Simulation summary

isolated neutral He–W diatomic system, lowest electronic state found, spin-unrestricted | scalar-relativistic r²SCAN (remark: spin-contaminated, so the true ground state's may differ) | net number of unpaired spins (0.6 Å apart) 2 | net number of unpaired spins (0.8 Å apart) 2 | net number of unpaired spins (0.9 Å apart) 2
isolated neutral Si–Co diatomic system, lowest electronic state found, spin-unrestricted | scalar-relativistic r²SCAN | net number of unpaired spins (0.5 Å apart) 3 | net number of unpaired spins (0.6 Å apart) 3 | net number of unpaired spins (0.7 Å apart) 3 | net number of unpaired spins (0.8 Å apart) 3 | net number of unpaired spins (0.9 Å apart) 1 | net number of unpaired spins (1 Å apart) 1
an isolated pair of neutral Cd and Sb atoms, lowest electronic state found, spin-unrestricted | scalar-relativistic r²SCAN | net number of unpaired spins (2.6 Å apart) 3 | net number of unpaired spins (2.8 Å apart) 3
an isolated pair of neutral O and As atoms, lowest electronic state found, spin-unrestricted | scalar-relativistic r²SCAN | net number of unpaired spins (0.45 Å apart) 3 | net number of unpaired spins (0.5 Å apart) 3 | net number of unpaired spins (0.6 Å apart) 1 | net number of unpaired spins (0.7 Å apart) 3 | net number of unpaired spins (0.8 Å apart) 1 | net number of unpaired spins (0.9 Å apart) 1